mBEEF gives tetragonal NdRhSi3 (I4mm) an average DOS within approximately ±0.2 eV of the Fermi level of 0.487 states/eV per atom, a spin polarization ratio near the Fermi energy of 39.96 % and a maximum local spin moment of 2.899 Bohr magnetons. optPBE-vdW predicts that the (100) surface plane of monoclinic Co2Cu5 (C2/m) (12.3 Å film) has an average DOS within approximately ±0.2 eV of the Fermi level of 0.738 states/eV per atom, a spin polarization ratio near the Fermi energy of -53.02 % and a maximum local spin moment of 1.599 Bohr magnetons. GGA-PBEsol predicts that the (010) surface of Y3C (Immm) (9.9 Å film) has an average DOS within approximately ±0.2 eV of the Fermi level of 1.089 states/eV per atom. HSE gives the (100) surface plane of tetragonal Ag5Cu3 (I4mm) (9.9 Å film) an average DOS within approximately ±0.2 eV of the Fermi level of 0.234 states/eV per atom. GGA-PBEsol gives a (11-20)-oriented film of HgSnBi2 (about 9 Å thick ({110} on the underlying cubic axes), with Mg for the outermost Hg) (remark: doubtful) an average DOS within approximately ±0.2 eV of the Fermi level of 0.566 states/eV per atom. HSE gives the (10-10) surface plane of hexagonal LaPdGa (P-62m) (12.4 Å film) an average DOS within approximately ±0.2 eV of the Fermi level of 0.561 states/eV per atom. r²SCAN predicts that the (101) surface plane of tetragonal V5WRu4 (P4/mmm) (11.7 Å film) has an average DOS within approximately ±0.2 eV of the Fermi level of 0.943 states/eV per atom. HSE gives ScNbGe (I4/mmm) an average DOS within approximately ±0.2 eV of the Fermi level of 0.760 states/eV per atom. r²SCAN+rVV10 predicts that the (0001) surface plane of trigonal Rh7Ni2 (P-31m) (12.8 Å film) has an average DOS within approximately ±0.2 eV of the Fermi level of 1.176 states/eV per atom, a spin polarization ratio near the Fermi energy of -8.81 % and a maximum local spin moment of 1.071 Bohr magnetons. HSE gives the (110) surface plane of cubic IrRhZnGa (F-43m) (8.5 Å film) (remark: doubtful) an average DOS within approximately ±0.2 eV of the Fermi level of 0.374 states/eV per atom. GGA-PBEsol predicts that the (10-10) surface plane of hexagonal Ca5ZnPb3 (P6_3/mcm) (8.1 Å film) has an average DOS within approximately ±0.2 eV of the Fermi level of 0.949 states/eV per atom. mBEEF predicts that the (001) surface plane of orthorhombic HfCoAl2 (Cmcm) (13.2 Å film) has an average DOS within approximately ±0.2 eV of the Fermi level of 0.418 states/eV per atom. HSE gives the (0001) surface plane of trigonal Ru2Co (P-3m1) (18.9 Å film) an average DOS within approximately ±0.2 eV of the Fermi level of 0.502 states/eV per atom, a spin polarization ratio near the Fermi energy of -12.05 % and a maximum local spin moment of 2.240 Bohr magnetons. r²SCAN predicts that the (001) surface plane of tetragonal ZrTiSi (I4/mmm) (22.0 Å film) has an average DOS within approximately ±0.2 eV of the Fermi level of 1.007 states/eV per atom. GGA-PBEsol gives RaMnSbF (P4/nmm) (remark: not the ground state) an average DOS within approximately ±0.2 eV of the Fermi level of 0.554 states/eV per atom, a spin polarization ratio near the Fermi energy of -5.77 % and a maximum local spin moment of 3.616 Bohr magnetons. GGA-PBEsol gives HfZrCTe (P-3m1) an average DOS within approximately ±0.2 eV of the Fermi level of 0.222 states/eV per atom, a modulus of rigidity (Hill average) of 104.4 GPa, a modulus of elasticity (Hill average) of 254.7 GPa, a second-order elastic constant C11 of 268.6 GPa, a second-order elastic constant C12 of 79.41 GPa and a second-order elastic constant C13 of 96.54 GPa. WC predicts that the (100) surface plane of tetragonal MgPtGa3 (I4mm) (5.7 Å film) (remark: doubtful) has an average DOS within approximately ±0.2 eV of the Fermi level of 0.489 states/eV per atom. TM gives orthorhombic Ti3MoRh (Cmcm) an average DOS within approximately ±0.2 eV of the Fermi level of 1.005 states/eV per atom. HSE gives tetragonal V7Rh (I4/mmm) an average DOS within approximately ±0.2 eV of the Fermi level of 0.651 states/eV per atom. vdW-DF2 gives a two-dimensional (2D) nanosheet of rhombohedral SnAsTe3 (R3m) (3 layers) an average DOS within approximately ±0.2 eV of the Fermi level of 0.490 states/eV per atom. r²SCAN+SOC predicts that hexagonal Ti6CuTe2 (P-62m) has an average DOS within approximately ±0.2 eV of the Fermi level of 0.591 states/eV per atom. r²SCAN gives the (001) surface of Pd3AsSe (C2/m) (6.4 Å film) an average DOS within approximately ±0.2 eV of the Fermi level of 0.642 states/eV per atom. GGA-PBEsol predicts that the (001) surface plane of tetragonal NbCoSi (P4/nmm) (18.5 Å film) has an average DOS within approximately ±0.2 eV of the Fermi level of 0.500 states/eV per atom. r²SCAN+rVV10 predicts that the (001) surface of CoTi2S4 (C2/m) (15.3 Å film) has an average DOS within approximately ±0.2 eV of the Fermi level of 0.568 states/eV per atom. HSE gives a (110)-oriented film of MgRuGa (about 14 Å thick, with Al for the outermost Ga) an average DOS within approximately ±0.2 eV of the Fermi level of 0.326 states/eV per atom. TM gives a (001)-oriented film of BaCuSe2 (about 9 Å thick (on the ordered crystal's own axes)) an average DOS within approximately ±0.2 eV of the Fermi level of 0.388 states/eV per atom. r²SCAN+SOC predicts that cubic HfPtCuIn (F-43m) has an average DOS within approximately ±0.2 eV of the Fermi level of 0.345 states/eV per atom and an average band velocity magnitude at E_F of 4.578 10⁵ m/s. r²SCAN gives the (311) surface plane of cubic CrRh3 (Pm-3m) (6.8 Å film) an average DOS within approximately ±0.2 eV of the Fermi level of 1.227 states/eV per atom, a spin polarization ratio near the Fermi energy of 24.70 % and a maximum local spin moment of 3.389 Bohr magnetons. r²SCAN+D3(BJ)-ATM gives the (111) surface plane of cubic cesium hexabromotungstate(IV) (Fm-3m) (18.3 Å film) an average DOS within approximately ±0.2 eV of the Fermi level of 1.378 states/eV per atom. GGA-PBEsol gives the (110) surface of FeCo2 (C2/m) (10.2 Å film) an average DOS within approximately ±0.2 eV of the Fermi level of 1.051 states/eV per atom and a maximum local spin moment of 2.891 Bohr magnetons. HSE predicts that the (100) surface plane of tetragonal SrAg2Al2 (I4/mmm) (4.3 Å film) (remark: doubtful) has an average DOS within approximately ±0.2 eV of the Fermi level of 0.538 states/eV per atom. HSE predicts that the (010) surface plane of monoclinic Co7Ga3 (C2/m) (8.1 Å film) (remark: doubtful: the cells may be in different spin or electronic states, so their differences needn't come from the stated change) has an average DOS within approximately ±0.2 eV of the Fermi level of 0.213 states/eV per atom, a spin polarization ratio near the Fermi energy of 29.01 % and a maximum local spin moment of 2.274 Bohr magnetons.